First-principles data

formula; case; functional; remark; voltage of the top-side vacuum with respect to the bottom-side vacuum [V]
monolayer of Ga2Se2Te adopting the α-In2Se3 structure, layer sequence Te–Ga–Se–Ga–Se from top to bottom; top-tetrahedral reversed form strained to the lattice of the bottom-tetrahedral polar form; r2SCAN+rVV10; not checked against measurements; 1.474
vertical heterostructure of one SnSe2 monolayer on one polar α-In2Se3-type Al2Se3 monolayer; 1×1 on 1×1 supercell, polar layer strained to match, polarization pointing away from SnSe2, which sits on the sixfold-coordinated side; optB86b-vdW; not checked against measurements; -1.781
monolayer SnSe2 on a polar monolayer of α-In2Se3-type In2Te3; 2×2 on √3×√3 cells, rotated by 30°, the polar layer strained to fit, the polar layer's dipole towards SnSe2, which lies on its fourfold side; HSE06-D3(BJ) on r2SCAN+rVV10 geometries; "not checked against measurements; rough, as the gap is nearly or fully closed"; 0.932
vertical heterostructure of one ZrSe2 monolayer on one polar α-In2Se3-type Al2Se3 monolayer; 1×1 top layer, 1×1 polar bottom layer strained to fit, its intrinsic dipole pointing to ZrSe2 above its fourfold side; rev-vdW-DF2; "not checked against measurements; rough, as the gap is nearly or fully closed"; 1.279